First-principles data

| Formula | Symmetry | Case | Theory | Remark | Result |
|---|---|---|---|---|---|
| calcium lead zirconium oxide (CaPbZr2O6) | #123 | - | PBEsol | - | volume 14.0 Å³/atom |
| zirconium tantalum aluminum carbide (ZrTaAlC) | #164 | - | PBEsol | - | density of states within about 0.4 eV of the Fermi level 0.363 states/eV per atom |
| magnesium lanthanum yttrium oxide (MgLaYO4) | #107 | - | SevenNet-0 (machine-learned potential) | without LO-TO splitting | highest zone-center phonon 725 cm-1 |
| titanium tantalum carbide (TiTaC2) | #166 | +5.4% shear deformation between [11-20] and [0001] | PBEsol | - | density of states within about 0.2 eV of the Fermi level 0.298 states/eV per atom; mean Fermi velocity 6.666 10⁵ m/s; energy relative to the unstrained cell 22.59 meV/atom; shear stress 13.00 GPa |
| pyrite IrS2 | - | - | rev-vdW-DF2 | doubtful: it includes the strain energy of another functional's geometry | energy relative to the Pnma structure 83.85 meV/atom |
| Cl1 Cs1 I2 Sn1 | #47 | - | PBEsol | - | longest distance from Sn to its first shell of neighbours 2.717 Å |
| tungsten molybdenum ruthenium boride (WMoRuB2) | #65 | - | r²SCAN | - | density of states within about 0.2 eV of the Fermi level 0.673 states/eV per atom |
| GeSi3 | Cm | +0.75% uniaxial strain along [100] | GFN1-xTB (tight binding) | - | electron effective mass 0.38 m_e |